DFT results

Task: estimate the hybrid DFT (HSE06) result for AlNaSi3O8 (P-1).
Answer: high-frequency dielectric constant ε_∞ 2.31, refraction index 1.52, linear birefringence 0.011, sub-bandgap reflectance 0.043 and electronic contribution to the polarizability 12.0 Å³ per formula unit
When it is measured, the refractive index is 1.53 (albite, at 589 nm, single value) and the size of the birefringence is 0.008 (albite).

Task: estimate the DFT (r2SCAN) result for NaNO2 (Imm2).
Answer: high-frequency dielectric constant ε_∞ 2.19, lattice contribution to the permittivity ε_latt 2.35, refraction index 1.48, linear birefringence 0.289, sub-bandgap reflectance 0.037 and electronic contribution to the polarizability 3.51 Å³ per formula unit
In the lab, it shows a refractive index of 1.34 (orthorhombic, single crystal, least principal value).